DFT results

Cs2SiSbP [P-1]
functional: DD-r²SCANH with spin-orbit coupling
calculated energy gap: 1.90 eV

Rb3AsO4 [Pnma]
functional: r²SCAN+rVV10
volume: 19.9 Å3/atom